DFT results

Q: What does GGA-PBEsol give for the band of the N-C stretch of CH3 bonded to N (one mode per cell) at the reacting site after the step Si-H* + Hf(NEtMe)4 → Si-NEtMe* + HfH(NEtMe)3 on Si(100)-(2×1), with one H on each dimer atom (1.2 nm² cell) (remark: the product may have lower forms)?
A: The mean length of the stretching bonds is 1.450 Å.

Q: What does r2SCAN+rVV10 give for the band of the Si-O stretch of OH bonded to Si (mixed with the Si-O stretch of O bonded to Ru and Si; the higher in wavenumber of 2 such; one mode per cell) at the reacting site after the step O-H* + O-Ru(EtCp)* → (O)2Ru* + EtCpH (earlier: Ru(EtCp)(dmpd) binds at O-H and loses dmpd as Hdmpd; dmpd = 2,4-dimethylpentadienyl) on amorphous SiO2 with 4.1 OH per nm² (1.5 nm² cell) (remark: one small patch, and a learned potential made the glass; the product may have lower forms)?
A: The mean length of the stretching bonds is 1.609 Å, the Cartesian force constant between the bond's two atoms (along the bond) is 30.1 eV/Å² and the share of the named motion in the band is 66 %.